Calculated properties

Q: What does r2SCAN+rVV10 give for Na₅AgBi₂ (I4̄2d)?
A: The G-modulus is 11 GPa and the elastic modulus (E) is 29 GPa.

Task: estimate the DD-r2SCANH with spin-orbit coupling result for cubic double perovskite Sr₂AlSbO₆.
Answer: calculated VBM–CBM gap 5.7 eV

Q: What does r2SCAN+rVV10 give for Hg₃Ga₄Se₉ (P1)?
A: The formation energy is -0.5 eV/atom.

Task: estimate the r2SCAN+rVV10 result for K₃Bi₂Br₉ (P1).
Answer: atomic volume 35 Å³ per atom

Task: estimate the PBE result for Ta₅WB₄ (P4/m).
Answer: magnetic moment 0.0 μ_B/atom

Q: What does r²SCAN give for La₂Cu₆Al₁₁ (R3̄m)?
A: The magnetic moment is 0.0 μ_B/atom.

Q: What does r²SCAN give for PtBe₂ (P4/nmm)?
A: The atomic volume is 10 Å³ per atom.

Q: What does r²SCAN give for Cu₃Al₄ZrO₁₂ (Im3̄)?
A: The ρ is 5.46 g/cc, the energy above the lowest-energy combination of other phases is 62 meV atom⁻¹, the cohesive energy of the solid is 5.68 eV/atom and the DOS at E_F is 0.65 per eV per atom.

Q: What does PBE give for Y₆NiAl₂ (Immm)?
A: The atomic volume is 26 Å³ per atom.

Q: What does r2SCAN+U fit to orders give for LiFe₅O₈ (R3m) (transition: Curie)?
A: The T_C^MFA (total-energy mapping) is 900 K, the Weiss temperature θ from a fit to spin-configuration energies is -793 K, the spin-wave bandwidth from exchange constants fitted to magnetic orderings is 144 meV and the magnon stiffness by total-energy mapping analysis is 358 meV Å².

Task: estimate the HSE06+D3 result for Cu₇Al₇Cr₆Se₂₀ (C2).
Answer: calculated smallest direct gap 0.84 eV and ρ 4.84 g/cc

Task: estimate the HSE06 result for LiAg₂VO₄ (Pc).
Answer: calculated VBM–CBM gap 3.1 eV

Task: estimate the r²SCAN result for Mo5Be2B4 (Cmmm).
Answer: atomic volume 10 Å³ per atom

Task: estimate the r²SCAN result for MgPdF6 (R-3).
Answer: ρ 4.24 g/cc, energy above the lowest-energy combination of other phases -69 meV atom⁻¹ and cohesive energy of the solid 3.74 eV/atom
When MgPdF6 (R-3) is measured, the density is 4.21 g/cm³ (LiSbF6 type, X-ray).

Q: What does r²SCAN give for AuCu3-type MgPd₃?
A: The magnetic moment is 0.0 μ_B/atom.

Task: estimate the r²SCAN result for NiRuP (Pnma).
Answer: formation energy -0.5 eV/atom

Task: estimate the r²SCAN result for FeCo₂NiAl₂ (P3̄m1).
Answer: formation energy -0.5 eV/atom

Task: estimate the r²SCAN result for LaIr2Ga3 (P6/mmm).
Answer: formation energy -0.6 eV/atom

Task: estimate the HSE06 result for Cs₇Sn₂I₈Br₃ (P4/mmm).
Answer: calculated VBM–CBM gap 1.1 eV

Q: What does PBEsol+DMFT at 600 K with a fixed double counting, paramagnetic give for Mn₂NiAuSb₂ (P4̄m2) (double counting: fixed, kelvin: 600)?
A: The DMFT gap in the paramagnetic phase is 0.0 eV, the largest long-time local moment (z component, paramagnetic DMFT) is 3.9 Bohr magnetons and the max. local √⟨m_z²⟩ (DMFT) is 4.01 Bohr magnetons.

Q: What does r2SCAN+U, fully quasi-harmonic give for SrMnCl₄ (I4₁/a)?
A: The mean linear CTE at 300 K (r2SCAN+U, full QHA) is 16.1 ppm/K.

Task: estimate the r2SCAN+U linear response result for TlFeCl₃ (Cmmm) (transition: Néel).
Answer: Néel temperature in the mean-field approximation (linear response) 213 K, Curie-Weiss temperature from linear response -231 K, spin-wave bandwidth (linear response) 28 meV and magnon velocity from linear response 12.6 km/s
Experimentally, TlFeCl3 (P63/mmc) has a Curie-Weiss temperature of 2 K (fit above about 80 K).

Task: estimate the r2SCAN linear response, Monte Carlo result for CaFe₂S₄ (C2/c) (transition: Néel).
Answer: antiferromagnetic ordering temperature T_N from linear-response exchange parameters 581 K

Q: What does r²SCAN give for Li₂NiH₆ (P3̄m1)?
A: The calculated smallest direct gap is 3.54 eV.